DFT results

* CoCuNi2 (Pmm2), (1 1 0) surface plane, thickness t = 4.0 Å: PBEsol work function 5.1 eV
* sodium hydroxide (Pbcm), neutral vacancy on the hydrogen sublattice, 24-atom cell, μ_i = μ_i(pure element): r²SCAN (remark: doubtful: it includes the strain energy of another functional's geometry) formation energy 2.7 eV